Computed values

At the DFT-HSE06 level, an O atom (bonded to 1 H at 0.97 Å, 1 Ga at 1.86 Å and 1 In at 2.35 Å; bonded to the added H; 6.3 Å into the amorphous InGaZnO4 from the interface) at C on O's site with added H (charge +5; 5.2 Å into the amorphous InGaZnO4 from the interface) in a stack of bilayer of a-SiO2 on top of a-InGaZnO4 (remark: one small model of the interface; includes a wider rearrangement of the stack; an unsure alignment; atoms move off their sites) shows an intrinsic-atomic-orbital (IAO) charge of O (ground state) of -0.76 e.
According to DFT-HSE06, an O atom (bonded to 2 Al at 1.72 to 1.73 Å and 1 In at 2.24 Å; 2.9 Å from the defect's centre; 0.6 Å into the amorphous In3GaZn2O8 from the interface) at an O vacancy (charge 0; 1.2 Å into the amorphous Al2O3 from the interface) in a stack of bilayer of a-Al2O3 on top of a-In3GaZn2O8 (remark: one small model of the interface) has an intrinsic-atomic-orbital (IAO) charge of O (ground state) of -0.90 e.
According to DFT-HSE06, an O atom (bonded to 1 Si at 1.62 Å and 1 Hf at 2.06 Å with an angle of 137°; 2.1 Å from the defect's centre; 0.3 Å into the amorphous HfO2 from the SiO2/HfO2 interface nearest the channel's upper face) at an O vacancy (charge +2; 0.9 Å into the amorphous HfO2 from the SiO2/HfO2 interface nearest the channel's upper face) in a stack of HfO2/SiO2 on Si(110) (remark: one small model of the interface; includes a wider rearrangement of the stack) has an intrinsic-atomic-orbital (IAO) charge of O (ground state) of -0.88 e.
According to DFT-HSE06, an O atom (bonded to 2 Si at 1.59 to 1.68 Å with an angle of 148°; 1.6 Å from the defect's centre; 2.0 Å into the amorphous SiO2 from the interface) at a Si dangling bond (backed by two O and one Si) (charge +1; 1.2 Å into the amorphous SiO2 from the interface) in a stack of Si(111)–SiO2 interface (remark: one small model of the interface) has an intrinsic-atomic-orbital (IAO) charge of O (ground state) of -0.87 e.
According to DFT-HSE06, an O atom (bonded to 3 Hf at 1.97 to 2.09 Å; 3.8 Å from the defect's centre; 3.2 Å into the amorphous HfO2 from the other interface) at an O vacancy (charge +1; spin moment 1 μB; 5.5 Å into the amorphous HfO2 from the interface) in a stack of bilayer of a-HfO2 on top of a-SiO2 (remark: one small model of the interface) has an intrinsic-atomic-orbital (IAO) charge of O (ground state) of -0.68 e.
According to DFT-HSE06, an O atom (bonded to 3 Al at 1.79 to 1.90 Å; 3.4 Å from the defect's centre; 3.8 Å into the amorphous Al2O3 from the other interface) at an O vacancy (charge +2; 4.4 Å into the amorphous Al2O3 from the interface) in a stack of bilayer of a-Al2O3 on top of a-SiO2 (remark: one small model of the interface; includes a wider rearrangement of the stack) has an intrinsic-atomic-orbital (IAO) charge of O (ground state) of -0.90 e.
At the DFT-HSE06 level, an O atom (bonded to 1 N at 1.24 Å and 2 Hf at 2.23 to 2.66 Å; bonded to the added N; 0.6 Å into the amorphous In2O3 from the interface) at an O vacancy with added N (charge +5; 1.6 Å into the amorphous In2O3 from the interface) in a stack of bilayer of a-HfO2 on top of a-In2O3 (remark: one small model of the interface; includes a wider rearrangement of the stack; atoms move off their sites) shows an intrinsic-atomic-orbital (IAO) charge of O (ground state) of -0.36 e.
According to DFT-HSE06, an O atom (bonded to 2 Si at 1.65 Å with an angle of 125°; 2.5 Å from the defect's centre; 1.4 Å into the Si0.75Ge0.25 from the interface) at interstitial H (charge 0; spin moment 1 μB; 0.6 Å into the amorphous SiO2 from the interface) in a stack of SiO2/Si0.75Ge0.25(001) stack with the Si0.75Ge0.25 coherently strained to silicon (remark: one small model of the interface; the alloy is an ordered stand-in; includes a wider rearrangement of the stack) has an intrinsic-atomic-orbital (IAO) charge of O (ground state) of -0.89 e.
According to DFT-HSE06, an O atom (bonded to 2 Si at 1.59 to 1.60 Å with an angle of 120°; 3.8 Å from the defect's centre; 4.0 Å into the amorphous Si2N2O from the interface) at an N vacancy (charge +1; 0.7 Å into the amorphous Si2N2O from the interface) in a stack of Si(001)–Si2N2O interface (remark: one small model of the interface; atoms move off their sites) has an intrinsic-atomic-orbital (IAO) charge of O (ground state) of -0.91 e.
At the DFT-HSE06 level, an O atom (bonded to 2 Si at 1.62 to 1.63 Å with an angle of 122°; 5.1 Å from the defect's centre; 4.5 Å into the amorphous Si4O5N2 from the other interface) at an O vacancy with added 2 F (charge 0; 1.5 Å into the amorphous Si4O5N2 from the interface) in a stack of Si(001)–Si4O5N2 interface (remark: one small model of the interface) shows an intrinsic-atomic-orbital (IAO) charge of O (ground state) of -0.90 e.
According to DFT-HSE06, an O atom (bonded to 3 Hf at 2.03 to 2.18 Å; 3.8 Å from the defect's centre; 3.9 Å into the amorphous HfO2 from the interface) at an O vacancy (charge -2; 0.5 Å into the amorphous HfO2 from the interface) in a stack of amorphous HfO2 on amorphous Al2O3 (remark: one small model of the interface; includes a wider rearrangement of the stack) has an intrinsic-atomic-orbital (IAO) charge of O (ground state) of -0.77 e.
According to DFT-HSE06, an O atom (bonded to 2 Si at 1.62 to 1.66 Å with an angle of 118°; bonded to the added Si; 1.6 Å into the amorphous SiO2 from the interface) at Si on C's site (charge +1; spin moment 1 μB; 0.3 Å into the amorphous SiO2 from the interface) in a stack of 4H-SiC(1-100)/SiO2 interface structure (remark: one small model of the interface) has an intrinsic-atomic-orbital (IAO) charge of O (ground state) of -0.86 e.
At the DFT-HSE06 level, an O atom (bonded to 3 Zr at 2.06 to 2.16 Å; 2.2 Å from the defect's centre; 5.6 Å into the amorphous Hf0.5Zr0.5O2 from the interface) at interstitial H (charge +1; 4.6 Å into the amorphous Hf0.5Zr0.5O2 from the interface) in a stack of bilayer of a-Hf0.5Zr0.5O2 on top of a-SiO2 (remark: one small model of the interface) shows an intrinsic-atomic-orbital (IAO) charge of O (ground state) of -0.80 e.
According to DFT-HSE06, an O atom (bonded to 2 Si at 1.61 to 1.65 Å with an angle of 143°; 4.2 Å from the defect's centre; 0.6 Å into the amorphous SiO2 from the Si0.75Ge0.25/SiO2 interface at the channel's upper face) at a Si vacancy with added H (charge -1; 2.6 Å into the Si0.75Ge0.25 from the Si0.75Ge0.25/SiO2 interface at the channel's upper face) in a stack of HfO2/SiO2/Si0.75Ge0.25(001) (channel strained to Si) (remark: one small model of the interface; the alloy is an ordered stand-in) has an intrinsic-atomic-orbital (IAO) charge of O (ground state) of -0.91 e.
According to DFT-HSE06, an O atom (bonded to 2 Al at 1.81 to 1.92 Å and 2 Zn at 1.98 to 2.17 Å; 3.4 Å from the defect's centre; at the interface) at N on O's site with added H (charge 0; 1.7 Å into the amorphous InGaZn4O7 from the interface) in a stack of bilayer of a-Al2O3 on top of a-InGaZn4O7 (remark: one small model of the interface) has an intrinsic-atomic-orbital (IAO) charge of O (ground state) of -1.07 e.
At the DFT-HSE06 level, an O atom (bonded to 2 Ga at 1.85 Å and 1 Zn at 1.92 Å; 2.8 Å from the defect's centre; 1.4 Å into the amorphous InGa3Zn2O8 from the interface) at interstitial O (charge -2; 0.8 Å into the amorphous InGa3Zn2O8 from the interface) in a stack of bilayer of a-Al2O3 on top of a-InGa3Zn2O8 (remark: one small model of the interface; includes a wider rearrangement of the stack; atoms move off their sites) shows an intrinsic-atomic-orbital (IAO) charge of O (ground state) of -0.95 e.
At the DFT-HSE06 level, an O atom (bonded to 2 Al at 1.85 to 2.01 Å and 2 In at 2.24 to 2.37 Å; 1.9 Å from the defect's centre; 0.4 Å into the amorphous Al2O3 from the interface) at an O vacancy (charge +2; 0.1 Å into the amorphous Al2O3 from the interface) in a stack of In2O3(001) (bixbyite, Ia-3) with an amorphous Al2O3 overlayer (remark: one small model of the interface; includes a wider rearrangement of the stack) shows an intrinsic-atomic-orbital (IAO) charge of O (ground state) of -0.82 e.
According to DFT-HSE06, an added O atom (bonded to 3 Ga at 1.95 to 2.00 Å; 0.3 Å into the amorphous SiO2 from the interface at the Ga face (0001) of GaN) at a Ga dangling bond (backed by three N) with added O (charge -1; 0.2 Å into the GaN from the interface at the Ga face (0001) of GaN) in a stack of SiO2 on the polar planes of GaN (remark: one small model of the interface) has an intrinsic-atomic-orbital (IAO) charge of O (ground state) of -0.76 e.